Computed values

compound, case, functional, remark, result
(101) surface of α-cristobalite SiO2 with 4.9 Q³ silanols per nm², "reaction O-GaCl2* + H2O → O-GaCl(OH)* + HCl (co-reactant's ligand exchange; following O-H* + GaCl3 → O-GaCl2* + HCl; the grafted Ga is bonded to one O and one OH of the surface), calculated in a cell of 1.63 square nanometers", HSE06-D3(BJ)//r2SCAN+rVV10, r2SCAN+rVV10 missed its lab check on barriers; a higher saddle may lie on the way, activation energy from the adsorbed state 1.42 eV; energy of the transition state with respect to the infinitely separated reactants 0.50 eV; reverse activation energy relative to the adsorbed products 0.20 eV; effective barrier with desorption included (largest climb from any state to a later one along the reaction path) 1.43 eV
Si(110) surface with every top-layer Si atom singly H-terminated, "reaction Si-H* + SiH3(NiPr2) → Si-SiH3* + HNiPr2 (ligand exchange on a hydrogen-ended surface), cell cross-section 1.25 nm² parallel to the surface", HSE06-D3(BJ)//r2SCAN+rVV10, not checked against measurements, "activation energy from the adsorbed state 0.99 eV; TS energy vs. separated reactants 0.44 eV; reverse activation energy from the adsorbed products 0.91 eV; overall reaction barrier, maximum energy rise from any state to a subsequent state, including product desorption 0.99 eV"